B3PW91 predicts that MgCdSe2 [P-4m2] (on the lattice of MgCdS2) has a theoretical energy band gap of 3.08 eV.
evGW@r2SCAN predicts that Sb2SnSe5 [#1] has a theoretical Eg (direct) of 2.784 eV.
ωB97X gives Sn4PbMgS6 [#10] a theoretical energy band gap of 1.71 eV.
DFT-PBEsol predicts that AlHfNi6 [#187] has a volume per atom of 11.8 Å3/atom.